When the (11-20) surface of Sc4InSnC2 (P-6m2) (5.0 Å film) is calculated with r2SCAN meta-GGA, the workfunction is 3.3 eV.
We ran BEEF-vdW on Fe4Cu2Al3Ga3 (I4/mmm) (remark: doubtful: it includes the strain energy of another functional's geometry) and found that its enthalpy of mixing ΔH_mix from the P4/mmm end members Fe2CuAl3 and Fe2CuGa3 is 2.233 meV atom⁻¹.
When In2Al2As2PSb (Cm) is calculated with HISS (remark: doubtful: it includes the strain energy of another functional's geometry), the enthalpy of mixing ΔH_mix from the Cm end members In2Al2P3Sb and In2Al2As3Sb is 1.620 meV atom⁻¹.
We ran r2SCAN meta-GGA on the (101) face of BaPt2Al2 (I4/mmm) (8.0 Å thin film) and found that its surface energy per unit area is 1.0 J/m2.
When a neutral Ba vacancy (VBa) in BaMnIrAs2 (I-4m2) (25-atom supercell) is calculated with r2SCAN meta-GGA (remark: not the ground state), the mean outward relaxation of the nearest neighbours around the defect is 0.021 Å and the maximum change in position of a host atom is 0.197 Å.
We ran DFT (PBEsol) on the (10-10) face of CaMgPt2Al2 (P-3m1) (7.6 Å thin film) and found that its surface energy per unit area is 1.7 J/m2.
When the (100) surface of CaBiS2Cl (C2/m) (19.7 Å film) is calculated with DFT (PBEsol), the ionisation energy is 5.4 eV.
When O substituting for S in ZrS (P4/nmm) (1 in 16) is calculated with r2SCAN meta-GGA, the N(E) within ~0.4 eV of E_F is 0.571 states/eV per atom.
When the (11-20) surface of TbGa2 (P6/mmm) (4.2 Å film) is calculated with optPBE-vdW, the workfunction is 4.1 eV.
We ran r2SCAN meta-GGA on TaPd2Cu (P4/mmm) and found that its enthalpy of formation is -0.3 eV/atom.
When Zr-site Mo (MoZr) in LaZrN2 (R-3m) (1 out of 7) is calculated with DFT (PBEsol), the N(E) within ~0.4 eV of E_F is 0.292 states/eV per atom.
We ran PET-OMAD-S (machine-learned potential) on the (110) face of CaY2Cu (P4/mmm) (7.4 Å thin film) and found that its surface energy per unit area is 0.8 J/m2.
When the (100) face of RhAu3Cu4 (C2/m) (10.0 Å thin film) is calculated with r2SCAN+SOC (remark: doubtful: it includes the strain energy of another functional's geometry), the surface energy per unit area is 1.6 J/m2.
When Zr substituting for Hf in Hf6NO (P-31c) (8.33% Zr) is calculated with r2SCAN+rVV10, the N(E) within ~0.4 eV of E_F is 0.489 states/eV per atom.
We ran DFT (PBEsol) on substitutional K on the Rb site in CsRbOsO4 (I-4) (sublattice concentration 1/4) (remark: doubtful) and found that its calculated largest gap near E_F is 1.594 eV.
We ran SCAN+rVV10 on Mg3Sc2SiO8 (Cm) (remark: doubtful: it includes the strain energy of another functional's geometry) and found that its enthalpy of formation is -3.4 eV/atom.
We ran DFT (PBEsol) on InAlNSb (P3m1) and found that its N(E) within ~0.4 eV of E_F is 0.237 states/eV per atom.
When a (11-20) film of YScAu2Ga2 (roughly 9 Å in thickness, outermost Au sites occupied by Cu) is calculated with HSE06 hybrid DFT, the workfunction is 4.1 eV.
We ran r2SCAN meta-GGA on the (11-20) face of Ni2CuAl4 (R3m) (6.9 Å thin film) and found that its N(E) within ~0.2 eV of E_F is 0.530 states/eV per atom.
We ran r2SCAN meta-GGA on a sheet of NbSn2S6 and found that its N(E) within ~0.4 eV of E_F is 0.262 states/eV per atom.
When a neutral Se vacancy (VSe) in NpOSe (P4/nmm) (24-atom supercell) is calculated with PBEsol+U (remark: doubtful), the N(E) within ~0.4 eV of E_F is 0.236 states/eV per atom and the spin polarisation near the Fermi level is 90.92 %.
We ran DFT (PBEsol) on CrMnCoSi (F-43m) (remark: doubtful; without LO-TO splitting) and found that its highest optical phonon frequency at Γ is 370 1/cm.
We ran DFT-LDA on Bi3Sb9Se10Cl2Te6 (P1) (far pair) (remark: doubtful: it includes the strain energy of another functional's geometry) and found that its pair interaction energy (negative = attractive) is 0.042 eV.
When a (101) film of BaCo2N2 (slab thickness of about 8 Å, indexed in the ordered cell, Co atoms nearest the surface replaced with Cu) is calculated with WC, the workfunction is 2.7 eV.
We ran DFT (PBEsol) on the (11-20) face of CoPt2Ni3 (P3m1) (7.9 Å thin film) and found that its mean nearest-neighbor separation is 2.434 Å, its film thickness t from the outermost nuclear positions is 6.695 Å and its separation of the closest pair of atoms is 2.319 Å.
When the (10-11) face of Zr3O2 (R-3c) (6.9 Å thin film) is calculated with r2SCAN meta-GGA, the mean nearest-neighbor separation is 2.165 Å, the film thickness t from the outermost nuclear positions is 5.796 Å and the separation of the closest pair of atoms is 2.087 Å.
We ran HSE06 hybrid DFT on Ti-site Nb (NbTi) (site 2 of 2) in HfZrTi2N4 (P4mm) (1 out of 8) and found that its N(E) within ~0.4 eV of E_F is 0.314 states/eV per atom.
When the (010) face of Ba2ZnSn (P21/m) (9.6 Å thin film) is calculated with HSE06 hybrid DFT, the calculated minimum direct energy gap is 0.329 eV.
We ran DFT (PBEsol) on Ba3In4Ge2 (C2/m) and found that its min. optical phonon freq. at Γ (imag. as negative) is 23.56 1/cm.
We ran DFT (PBEsol) on V4AgAuS8 (Cm) and found that its power reflection coefficient at 589 nm is 41.29 %, its n(589 nm) is 3.811, its n(193 nm) is 1.408 and its extinction coefficient at 193 nm is 1.919.
We ran r2SCAN meta-GGA on a neutral Ti vacancy (VTi) (next to 2 Al and 10 Ti) in Ti7Al (Fm-3m) (32-atom supercell) and found that its mean outward relaxation of the nearest neighbours around the defect is 0.030 Å and its maximum change in position of a host atom is 0.065 Å.
When the (100) face of Sc3SeS2 (Immm) (7.4 Å thin film) is calculated with MGGAC, the N(E) within ~0.2 eV of E_F is 0.581 states/eV per atom.